Calculated properties

| compound | symmetry | system | functional | density of states within about 0.2 eV of the Fermi level [states/eV per atom] |
|---|---|---|---|---|
| PtSn4(001) surface | Ccce, #68 | 9.6 Å thick film | DFT (LDA) | 0.594 |